First-principles data

chalcopyrite MgSiSb2
functional: HSE06
density: 4.086 g/cm³
mean distance to the nearest neighbour: 2.642 Å
lattice constant a: 6.379 Å
lattice constant c: 11.82 Å
mean distance from Sb to its 4 nearest neighbours: 2.701 Å

monoclinic Ge4SeSTe2 in Pm, 1 + 1 superlattice
functional: mTASK
mean electron mass: 0.22 m_e

trigonal CrMoAs4 in P-3m1, 2 + 2 superlattice
functional: r2SCAN
calculated band gap: 0.00 eV

monoclinic CsHTe in P21/m
functional: HSE06
energy of formation: -0.64 eV/atom

TaRh in Pmma
functional: MACE-MPA-0 (machine-learned potential)
volume: 16.0 Å³/atom

monoclinic BaCaZn2Bi2H2 in Pm, 2 + 2 superlattice
functional: PET-OMAD-S+D3(BJ) (machine-learned potential)
energy of formation: -0.54 eV/atom

SrPdAu4 in P-6m2
functional: HSE06
density of states within about 0.4 eV of the Fermi level: 0.216 states/eV per atom

orthorhombic TaNbMn2Fe2 in Imm2, 1 + 1 superlattice
functional: r2SCAN
density: 10.84 g/cm³
mean distance to the nearest neighbour: 2.482 Å
lattice constant a: 4.668 Å
lattice constant b: 4.845 Å
lattice constant c: 6.714 Å
mean distance from Nb to its 16 nearest neighbours: 2.819 Å